First-principles data

crystal  symmetry  case  theory  remark  result
ZrSiO4  I41/amd  W on Zr's site  HSE06 hybrid DFT  -  highest stable charge q 2 e
stibnite Sb2S3  -  Si_Sb defect, Wyckoff position 4c, coordinated by 5 S at an average distance of 2.70 Å  r²SCAN+rVV10 with HSE06 band edges  this method missed its lab check  highest stable charge q 1 e; lowest stable net charge -1 e
rhombohedral Bi2Se3  R-3m  Mg_i defect  DD-RSH-CAM  a further charge may be stable; a lower state may be missing; this method missed its lab check  highest stable charge q 2 e; lowest stable net charge 0.00 e
adsorbed Cr atom (Cr_ad) on free-standing monolayer 1T-SnS2  -  -  dielectric-dependent range-separated hybrid r²SCAN  a further charge may be stable  highest accessible stable charge state q 2 e; lower end of the range of stable charges 0.00 e
cubic Ga3AlP4  P-43m  Sn_P defect, atomically ordered alloy  r²SCAN with HSE06 band edges  this method missed its lab check  highest stable charge q 1 e; lowest stable net charge -1 e
cubic MgZn7Se8  F-43m  Pt_Mg defect, atomically ordered alloy  r²SCAN with HSE06 band edges  a charge may not be stable  highest stable charge q 2 e; lowest stable net charge -2 e
antimonselite (Sb2Se3)  -  B_i defect  DD-RSH-CAM  a lower state may be missing; this method missed its lab check  highest stable charge q 3 e; lowest stable net charge -1 e
anosovite-type Ta3N5  -  Ir_Ta defect, Wyckoff position 8f, coordinated by 6 N at 2.09 Å on average  DD-RSH-CAM  a charge may not be stable  highest stable charge q 6 e
tetragonal InAlP2  P-4m2  Pt_In defect  r²SCAN with HSE06 band edges  a charge may not be stable  highest stable charge q 2 e
alpha-Si3N4  P31c  Er on Si's site, on the 6c site with 4 N neighbours at a mean 1.74 Å  r²SCAN with HSE06 band edges  a further charge may be stable; this method missed its lab check  highest stable charge q 1 e
inverse spinel dizinc stannate  P4<sub>1</sub>22  erbium on the tin site  HSE06 hybrid DFT  not checked against measurements  highest stable charge q 1 e; lowest stable net charge -1 e
tetragonal Al2SbAs  P-4m2  Ta_i defect, atomically ordered alloy  DD-RSH-CAM  a lower state may be missing; this method missed its lab check  highest stable charge q 2 e; lowest stable net charge 0.00 e
triclinic Ge4SeS3  P-1  Au_i defect, atomically ordered alloy  r²SCAN+rVV10 with HSE06 band edges  a lower state may be missing  highest stable charge q 1 e; lowest stable net charge -1 e
Al8SbAs7  F-43m  Ca on Al's site, an ordered alloy, on the 16e site with 4 As neighbours at a mean 2.48 Å  DD-RSH-CAM  this method missed its lab check  highest stable charge q 0.00 e; lowest stable net charge -1 e
orthorhombic MgZnO2  Pmc2_1  In_Zn defect, atomically ordered alloy  DD-RSH-CAM  a lower state may be missing; a further charge may be stable; this method missed its lab check  highest stable charge q 1 e; lowest stable net charge 0.00 e
rhombohedral LaAlO3  R-3c  F_O defect  r²SCAN with HSE06 band edges  a further charge may be stable; this method missed its lab check  highest stable charge q 1 e; lowest stable net charge 0.00 e
luzonite Ga3AlAs4  P-43m  Fe_Al defect, atomically ordered alloy  DD-RSH-CAM  this method missed its lab check  highest stable charge q 0.00 e; lowest stable net charge -1 e
cubic Zn4SeS3  P-43m  Ar_i defect, atomically ordered alloy  r²SCAN with HSE06 band edges  the carriers may be the host's own; a lower state may be missing; a further charge may be stable  highest stable charge q 2 e; lowest stable net charge 0.00 e
MgZn3Se4  P-43m  Sn on Mg's site, an ordered alloy  HSE06 hybrid DFT  a further charge may be stable  highest stable charge q 2 e; lowest stable net charge 0.00 e
ceria (CeO2)  Fm-3m  Se_O defect  DD-RSH-CAM  a further charge may be stable  highest stable charge q 6 e; lowest stable net charge 0.00 e
Bi3SbTe6  R-3m  interstitial Na, an ordered alloy  r²SCAN+rVV10 with HSE06 band edges  a lower state may be missing; this method missed its lab check  highest stable charge q 1 e; lowest stable net charge 0.00 e
monoclinic Al7BN8  Cm  Gd_B defect, atomically ordered alloy  r²SCAN with HSE06 band edges  a further charge may be stable  highest stable charge q 1 e
Si2CN4  Aea2  Hf on Si's site  r²SCAN with HSE06 band edges  a further charge may be stable  highest stable charge q 0.00 e
HfZrO4  P2_1  Zn_Hf defect, atomically ordered alloy  HSE06 hybrid DFT  -  highest stable charge q 2 e; lowest stable net charge -2 e
tetragonal ZrO2  P4_2/nmc  Cd_Zr defect  HSE06 hybrid DFT  a further charge may be stable  highest stable charge q 0.00 e; lowest stable net charge -2 e
GaAl3P4  P-43m  interstitial K, an ordered alloy  HSE06 hybrid DFT  a lower state may be missing; this method missed its lab check  highest stable charge q 1 e; lowest stable net charge 0.00 e
α-Bi2Te3  -  Co_i defect  r²SCAN+rVV10 with HSE06 band edges  a lower state may be missing; a charge may not be stable; a further charge may be stable; this method missed its lab check  highest stable charge q 2 e
monoclinic ScAl7N8  Cm  Re_Al defect, ordered alloy, Wyckoff position 2a, coordinated by 4 N at an average distance of 1.91 Å  HSE06 hybrid DFT  a charge may not be stable; the carriers may be the host's own  highest stable charge q 4 e
Mg3CdTe4  P-43m  As on Cd's site, an ordered alloy  HSE06 hybrid DFT  a charge may not be stable; a further charge may be stable  highest stable charge q 1 e
Al on Se's site in free-standing monolayer 1T-PtSe2  -  -  dielectric-dependent range-separated hybrid r²SCAN  -  highest accessible stable charge state q 1 e; lower end of the range of stable charges -1 e
monoclinic YAl3N4  Cm  Pb_Al defect, ordered alloy, Wyckoff position 2a, coordinated by 4 N at an average distance of 1.96 Å  r²SCAN with HSE06 band edges  this method missed its lab check  highest stable charge q 1 e
zircon-type HfSiO4  -  Ag_i defect  HSE06 hybrid DFT  a lower state may be missing; the carriers may be the host's own; a charge may not be stable; a further charge may be stable; this method missed its lab check  highest stable charge q 3 e